At the r2SCAN level, Gd₃O₄ [Pnma, orthorhombic] shows a highest magnetic moment on any atom of 6.99 μB, a saturation magnetisation μ_0M_s of 0.00 T and an energy gain of the FM state over the most stable alternative spin configuration of -20 meV per magnetic atom.
According to r2SCAN+U, Ca4NiO5 [R-3m] (remark: the magnetic order is undecided) has a highest magnetic moment on any atom of 1.70 μB, a saturation magnetisation μ_0M_s of 0.18 T and an energy gain of the FM state over the most stable alternative spin configuration of 0.0 meV per magnetic atom.
At the HSE06+D3 level, AlWO₅ [C222₁, orthorhombic] shows a highest magnetic moment on any atom of 0.55 μB, a saturation magnetisation μ_0M_s of 0.00 T and an energy gain of the FM state over the most stable alternative spin configuration of -7 meV per magnetic atom.
According to r2SCAN+U+rVV10, Ta₂VO₇ [P2₁/c, monoclinic] (remark: the magnetic order is undecided) has a highest magnetic moment on any atom of 0.78 μB, a saturation magnetisation μ_0M_s of 0.09 T and an energy gain of the FM state over the most stable alternative spin configuration of 0.0 meV per magnetic atom.
At the r2SCAN+U level, Ni₃Fe₆TeO₁₅ [R3c, rhombohedral] shows a highest magnetic moment on any atom of 3.93 μB and an energy gain of the FM state over the most stable alternative spin configuration of -158 meV per magnetic atom.
At the r2SCAN level, CuFeVO₅ [Pnnm, orthorhombic] shows a highest magnetic moment on any atom of 3.60 μB, a saturation magnetisation μ_0M_s of 0.00 T and an energy gain of the FM state over the most stable alternative spin configuration of -144 meV per magnetic atom.
At the r2SCAN+U level, CoPd₂ZrO₆ [C2/c, monoclinic] shows a highest magnetic moment on any atom of 2.63 μB, a saturation magnetisation μ_0M_s of 0.00 T and an energy gain of the FM state over the most stable alternative spin configuration of -7 meV per magnetic atom.
According to r2SCAN, Y₂Mn₂O₃Se₂ [I4/mmm, tetragonal] has a highest magnetic moment on any atom of 3.79 μB, a saturation magnetisation μ_0M_s of 0.00 T and an energy gain of the FM state over the most stable alternative spin configuration of -249 meV per magnetic atom.
At the r2SCAN level, RuTaO₅ [P2₁/c, monoclinic] shows a highest magnetic moment on any atom of 1.07 μB, a saturation magnetisation μ_0M_s of 0.00 T and an energy gain of the FM state over the most stable alternative spin configuration of -186.5 meV per magnetic atom.
According to r2SCAN+rVV10, ScCoBi₇ [R3m, rhombohedral] has a highest magnetic moment on any atom of 1.08 μB, a saturation magnetisation μ_0M_s of 0.04 T, a magnitude of the spin polarization at the Fermi level of 52 % and an energy gain of the FM state over the most stable alternative spin configuration of 7 meV per magnetic atom.
According to r2SCAN, TmMnB₄ [Pbam, orthorhombic] (remark: 4f moments left out) has a highest magnetic moment on any atom of 1.95 μB, a saturation magnetisation μ_0M_s of 0.00 T, a magnitude of the spin polarization at the Fermi level of 0.00 % and an energy gain of the FM state over the most stable alternative spin configuration of -17 meV per magnetic atom.
According to r2SCAN, Ba₂Ni₁₇ [R-3m, rhombohedral] has a highest magnetic moment on any atom of 0.78 μB, a saturation magnetisation μ_0M_s of 0.47 T, a magnitude of the spin polarization at the Fermi level of 72 % and an energy gain of the FM state over the most stable alternative spin configuration of 77 meV per magnetic atom.
At the r2SCAN level, Cr₂Si [Immm, orthorhombic] shows a highest magnetic moment on any atom of 1.91 μB, a saturation magnetisation μ_0M_s of 0.65 T and a magnitude of the spin polarization at the Fermi level of 95 %.
At the r2SCAN+U level, Zn₂Fe₇O₁₂ [C2/m, monoclinic] shows a highest magnetic moment on any atom of 3.97 μB, a saturation magnetisation μ_0M_s of 0.21 T and an energy gain of the FM state over the most stable alternative spin configuration of -205 meV per magnetic atom.
According to r2SCAN, CeY2H6 [I4/mmm] (remark: the magnetic order is undecided) has a highest magnetic moment on any atom of 0.93 μB, a saturation magnetisation μ_0M_s of 0.00 T, a magnitude of the spin polarization at the Fermi level of 0.00 % and an energy gain of the FM state over the most stable alternative spin configuration of -2 meV per magnetic atom.
At the r2SCAN level, TiCu₃Au₂ [P6₃/mmc, hexagonal] (remark: the magnetic order is undecided) shows a highest magnetic moment on any atom of 0.53 μB, a saturation magnetisation μ_0M_s of 0.10 T, a magnitude of the spin polarization at the Fermi level of 25 % and an energy gain of the FM state over the most stable alternative spin configuration of 2 meV per magnetic atom.
At the r2SCAN+U level, Ta₂VO₆ [P4₂/mnm, tetragonal] shows a highest magnetic moment on any atom of 2.15 μB, a saturation magnetisation μ_0M_s of 0.00 T and an energy gain of the FM state over the most stable alternative spin configuration of -10 meV per magnetic atom.
At the r2SCAN+U level, Cu₂NiO₃ [Pmmn, orthorhombic] shows a highest magnetic moment on any atom of 1.65 μB, a saturation magnetisation μ_0M_s of 0.00 T and an energy gain of the FM state over the most stable alternative spin configuration of -107 meV per magnetic atom.
According to r2SCAN, Cs₂KMoOF₅ [I4mm, tetragonal] (remark: the magnetic order is undecided) has a highest magnetic moment on any atom of 0.90 μB, a saturation magnetisation μ_0M_s of 0.00 T and an energy gain of the FM state over the most stable alternative spin configuration of -1 meV per magnetic atom.
At the r2SCAN+rVV10 level, NiScSe [P-1, triclinic] (remark: the magnetic order is undecided) shows a highest magnetic moment on any atom of 0.53 μB, a saturation magnetisation μ_0M_s of 0.06 T, a magnitude of the spin polarization at the Fermi level of 30 % and an energy gain of the FM state over the most stable alternative spin configuration of 0.0 meV per magnetic atom.
According to r2SCAN, FeNi2Au [Pmc21] (remark: the magnetic order is undecided) has a highest magnetic moment on any atom of 3.13 μB, a saturation magnetisation μ_0M_s of 1.01 T, a magnitude of the spin polarization at the Fermi level of 36 % and an energy gain of the FM state over the most stable alternative spin configuration of 0.0 meV per magnetic atom.
At the r2SCAN+U+rVV10 level, Ba8MgCdSc2Ru2Mo2O24 [Pmm2] shows a highest magnetic moment on any atom of 1.52 μB, a saturation magnetisation μ_0M_s of 0.00 T and an energy gain of the FM state over the most stable alternative spin configuration of -29 meV per magnetic atom.
At the r2SCAN+U level, LuNiO₂ [C2/m, monoclinic] shows a highest magnetic moment on any atom of 0.94 μB and an energy gain of the FM state over the most stable alternative spin configuration of -2 meV per magnetic atom.
According to r2SCAN, CuMg₁₇(CN₂)₁₈ [C2/m, monoclinic] has a highest magnetic moment on any atom of 0.61 μB, a saturation magnetisation μ_0M_s of 0.01 T and an energy gain of the FM state over the most stable alternative spin configuration of 2 meV per magnetic atom.
At the r2SCAN level, Cr₃Co₇Ga₆ [P-4m2, tetragonal] shows a highest magnetic moment on any atom of 2.67 μB, a saturation magnetisation μ_0M_s of 0.28 T and a magnitude of the spin polarization at the Fermi level of 51 %.
According to r2SCAN+rVV10, Th₅CdAs₄ [R3m, rhombohedral] (remark: the magnetic order is undecided) has a highest magnetic moment on any atom of 0.11 μB, a saturation magnetisation μ_0M_s of 0.02 T and a magnitude of the spin polarization at the Fermi level of 11 %.
At the r2SCAN+U level, MnScThO₅ [Pnma, orthorhombic] (remark: the magnetic order is undecided) shows a highest magnetic moment on any atom of 3.21 μB, a saturation magnetisation μ_0M_s of 0.00 T and an energy gain of the FM state over the most stable alternative spin configuration of 0.0 meV per magnetic atom.
At the r2SCAN+U level, LaTi₃O₆ [C2/m, monoclinic] shows a highest magnetic moment on any atom of 0.64 μB, a saturation magnetisation μ_0M_s of 0.00 T and an energy gain of the FM state over the most stable alternative spin configuration of -16 meV per magnetic atom.
According to r2SCAN, RbNiO₂ [P-1, triclinic] has a highest magnetic moment on any atom of 0.73 μB, a saturation magnetisation μ_0M_s of 0.00 T and an energy gain of the FM state over the most stable alternative spin configuration of -14 meV per magnetic atom.
At the r2SCAN+rVV10 level, GdZrO₄ [Pbam, orthorhombic] shows a highest magnetic moment on any atom of 6.87 μB, a saturation magnetisation μ_0M_s of 0.00 T and an energy gain of the FM state over the most stable alternative spin configuration of -2 meV per magnetic atom.
According to r2SCAN, CaNb₂S₆ [P-1, triclinic] has a highest magnetic moment on any atom of 0.28 μB, a saturation magnetisation μ_0M_s of 0.00 T, a magnitude of the spin polarization at the Fermi level of 1 % and an energy gain of the FM state over the most stable alternative spin configuration of -11 meV per magnetic atom.
At the r2SCAN+rVV10 level, YBiCo2Se5 [P1] shows a highest magnetic moment on any atom of 2.27 μB, a saturation magnetisation μ_0M_s of 0.00 T and an energy gain of the FM state over the most stable alternative spin configuration of -146 meV per magnetic atom.